Crystal & Space group & Theory & Remark & Heat of formation [eV/atom] \\
\hline
FrYSe$_2$ & #166 & PET-MAD-S 1.6+D3(BJ) (machine-learned potential) & - & -2.0 \\
ordered Hg$_{0.8}$Mg$_{0.2}$S$_{0.8}$Se$_{0.2}$ & #160 & mBEEF & - & -0.4 \\
LaAg$_4$In & #216 & HSE06 & - & -0.3 \\
YZrSnC & #164 & r2SCAN+SOC & - & -0.8 \\
PtPd$_2$Al & #140 & rVV10+SOC & doubtful: it includes the strain energy of another functional's geometry & -0.6 \\
BiSbIn2S6 & Pm & PET-OMat-S (machine-learned potential) & - & -0.4 \\
Ti$_6$ZnSn$_2$ & #189 & HSE06 & - & -0.2 \\
Sc$_2$Cd & #194 & r2SCAN+rVV10 & - & -0.3 \\
TiZn$_2$Sn & #123 & PET-OMAD-S (machine-learned potential) & - & -0.3 \\
NaLiIn2O4 & I-4 & RPA@r2SCAN & - & -1.8 \\
Ge$_3$Se$_4$ & #55 & PBEsol & - & -0.2 \\
Zr$_2$TiMo$_3$N$_6$ & #149 & LDA & - & -1.6 \\
YInSbAsO$_8$ & #119 & r2SCAN & - & -2.0 \\
KTaAs2 & I-42d & LAK & - & -0.3 \\
ordered Sr$_{0.5}$Ca$_{0.5}$Co$_2$Ge$_2$ & #65 & r2SCAN & - & -0.4 \\
NbAuAl & #107 & OFR2 & - & -0.3 \\
Sr$_4$OSe$_3$ & #166 & r2SCAN & - & -2.4 \\
ScZr$_3$ & #187 & r2SCAN+SOC & - & 0.0 \\
ordered Ge$_{0.5}$Sn$_{0.5}$Pb$_2$C$_2$ & #82 & AM05+SOC & doubtful: it includes the strain energy of another functional's geometry & 1.2 \\
Pt10GaSn & P-1 & LDA & doubtful: it includes the strain energy of another functional's geometry & -0.2 \\
Ni$_6$AlAs & #123 & r2SCAN & - & -0.3 \\
CaHfPt$_2$Sn & #119 & rev-vdW-DF2 & - & -0.8 \\
KBaSb & #216 & PET-MAD-S 1.6 (machine-learned potential) & - & -1.0 \\
VGeW & #107 & PBEsol & - & -0.1 \\